hybrid DFT (HSE06) run on CeHfO₈Ti₂ (I-4, #82) finished: calculated VBM–CBM gap = 3.5 eV
r2SCAN + SOC run on CsHBrF (Pm) finished: energy separation of the spin-split valence bands = 0.00 meV, valence-band spin-splitting coefficient α = 0.13 eV Å, conduction-band spin splitting = 0.00 meV
DFT (r2SCAN) run on Al₂Ca₃Sn₂ (Immm, #71) finished: bulk modulus B0 = 44 GPa
r2SCAN+rVV10 run on C₁₂H₁₀N₂ (Pc, #7) finished: energy above hull (E_hull) = 220 meV per atom, E_coh per atom = 5.18 eV per atom, ρ_calc = 1.33 g/cm3